Computed values

F on Te's site in Cu2Al2Te3Se (C2) (site 2a at 0 0.74 0) was studied in HSE06 hybrid DFT, where its (+/−) transition level above the valence band equals 1.16 eV and its (+/−) transition level below the conduction band equals 0.88 eV.
Interstitial O in ilmenite-type ZnSnO3 (R-3) was studied in HSE06 hybrid DFT, where its (2+/+) double donor level above the valence band equals 0.85 eV, its (2+/+) double donor level below the conduction band equals 2.50 eV, its (+/0) donor level above the valence band equals 1.09 eV, its donor ionization energy (+/0) equals 2.27 eV, its (0/2−) transition level above the valence band equals 2.99 eV and its (0/2−) transition level below the conduction band equals 0.36 eV.
N on the O site (N_O) in rubidium niobate (P4mm, no. 99) (direct coordinates 0.5 0 0.6, Wyckoff symbol 2c) was studied in r2SCAN with HSE06 band edges, where its acceptor ionization energy (0/−) equals 1.52 eV and its (0/−) acceptor level below the conduction band equals 1.54 eV.
F on the Te site (F_Te) in Zn5TeSe4 (I-4m2, no. 119) was studied in r2SCAN with HSE06 band edges, where its (+/−) transition level above the valence band equals 1.40 eV and its (+/−) transition level below the conduction band equals 0.67 eV.